formula & symmetry & system & functional & remark & a-axis lattice thermal conductivity of a single 100 nm grain [W m-1 K-1] & b-axis lattice thermal conductivity of a single 100 nm grain [W m-1 K-1] & lattice thermal conductivity along the c axis within a single 100 nm grain [W m-1 K-1] \\
\hline
AlCl3 & C2/m & at 300 K & r²SCAN+rVV10 & - & 7.0 & 6.9 & 1.5 \\
Zr4O5N2 & I4cm & at 300 K & r²SCAN & - & 3.9 & 3.9 & 4.3 \\
BaAl2SiS6 & P1 & at 600 K & r²SCAN & - & 0.67 & 0.72 & 0.65 \\
Sr2FePdO6 & R-3 & at 300 K & r²SCAN+U & These force constants put the top of the spectrum at 605 cm⁻¹, where frozen waves give 657, so the fit is doubtful; metallic, and in good metals electrons carry most of the heat; the lattice part leaves out scattering by electrons, so may be too high & 1.5 & 1.5 & 1.6 \\
FeMo3S4 & P-1 & at 600 K & r²SCAN & - & 0.73 & 0.86 & 0.81 \\
ordered Hg0.5Cd0.5S & P-4m2 & at 300 K & r²SCAN+rVV10 & - & 1.1 & 1.1 & 0.62 \\
Y2O2(SO4) & C2/c & at 600 K & r²SCAN & - & 1.6 & 2.7 & 2.5 \\
Ca2Mo3O8 & P63mc & at 300 K & r²SCAN+U & - & 5.0 & 5.0 & 2.9 \\
YGeF7 & P2_1/c & at 300 K & r²SCAN & - & 2.4 & 2.5 & 2.5 \\
chalcostibite CuSbS2 & - & at 300 K & r²SCAN+rVV10 & - & 2.0 & 2.9 & 1.1 \\
SrP3 & C2/m & at 300 K & r²SCAN & - & 1.6 & 2.0 & 2.0 \\
CoFeS2 & Aem2 & at 300 K & r²SCAN+rVV10 & - & 7.2 & 7.9 & 1.2 \\
SnTaO3 & C2 & at 600 K & r²SCAN & - & 1.8 & 1.7 & 1.1 \\
AlSiSe & R-3m & at 600 K & r²SCAN+rVV10 & - & 10 & 10 & 0.64 \\
Ba2MnO3F & P4/nmm & at 300 K & r²SCAN+U & - & 3.4 & 3.4 & 1.2 \\
La4N2Te2S & C2/m & at 600 K & r²SCAN+rVV10 & - & 1.2 & 2.3 & 0.95 \\
α-PrB3O6 & - & at 600 K & r²SCAN & - & 4.2 & 1.9 & 1.8 \\
Y2BeO4 & Pnma & at 300 K & r²SCAN & - & 2.2 & 4.2 & 2.6 \\
Cu3TaSe2S2 & Cmm2 & at 600 K & r²SCAN & - & 1.7 & 1.6 & 1.6 \\
Ca2NbWN5 & Cmc2_1 & at 300 K & r²SCAN & - & 7.2 & 1.7 & 2.1 \\
La2PdO4 & P4/ncc & at 300 K & r²SCAN & - & 4.0 & 4.0 & 4.5 \\
TlAlF4 & C2/c & at 300 K & r²SCAN & - & 0.94 & 3.2 & 3.4 \\
Mg7SiN6 & Ibam & at 300 K & r²SCAN & - & 5.8 & 5.7 & 4.9 \\
monoclinic FeGe & - & at 300 K & r²SCAN & metallic, and in good metals electrons carry most of the heat; the lattice part leaves out scattering by electrons, so may be too high & 2.1 & 4.2 & 4.5 \\
Li7SbO6 & R3 & at 300 K & r²SCAN & - & 3.3 & 3.3 & 4.5 \\
Cr2VS4 & C2/m & at 600 K & r²SCAN & - & 3.6 & 5.6 & 4.5 \\
ErScS3 & Pnma & at 600 K & r²SCAN & - & 1.0 & 1.1 & 0.90 \\
MgZn2BeO4 & I-42m & at 600 K & r²SCAN & - & 9.3 & 9.3 & 7.1 \\
RuP2O7 & P-1 & at 300 K & r²SCAN & - & 6.4 & 5.2 & 4.4 \\
CoSn2O5 & Cmcm & at 600 K & r²SCAN+U & - & 2.7 & 2.5 & 2.9 \\
ScSbS3 & P21/m & at 600 K & r²SCAN+rVV10 & - & 1.9 & 3.3 & 0.46 \\
ZnIn2Se2S2 & P1 & at 600 K & r²SCAN+rVV10 & - & 1.6 & 1.8 & 2.0 \\